r²SCAN run on Sr3Rh8B6 (Fmmm), neutral missing Rh atom (site 3 of 3), pure-element reservoirs, 34-atom supercell finished: formation enthalpy = 2.8 eV
r²SCAN run on Ca2CuZn4Ge3 (P-4m2), neutral native Cu interstitial, periodic cell with 30 atoms finished: max. displacement of host atoms = 0.620 Å
PBEsol run on Mn2Zr2CGe2(100) (I4/mmm), d_slab = 3.8 Å finished: total magnetic moment per atom = 0.6 Bohr magnetons per atom
PBEsol run on Hg2Zn3Se3STe (Pm) finished: volume per atom = 25 A^3/atom